Calculated properties

When LaFCl2 (space group P6_3/mmc, No. 194) is calculated with HSE06+D3, the computed band gap is 6.02 eV.
When MnS6F2 (space group C2/m, No. 12) (-2.4% isotropic strain within the (010) plane) is calculated with r²SCAN+rVV10, the lattice parameter a is 8.723 Å, the b lattice parameter is 10.69 Å, the length of lattice vector c is 3.460 Å, the crystal density is 2.937 g cm⁻³, the average distance from each atom to its closest neighbor is 2.080 Å and the minimum first-shell distance around Mn is 2.137 Å.